Calculated properties

With WC, we obtain for Ba2Y4Se3S3 (C2/m) a D(E) averaged from about 0.4 eV below to about 0.4 eV above E_F of 0.397 states/eV per atom.
With LDA, we obtain for substitutional oxygen on the carbon site (O_C) in Ti2VCN2 (I4mm) (1 in 5) a D(E) averaged from about 0.4 eV below to about 0.4 eV above E_F of 0.523 states/eV per atom, a net μ_spin per cell of 0.000 μB and a largest local spin magnetic moment μ_spin of 0.000 μB.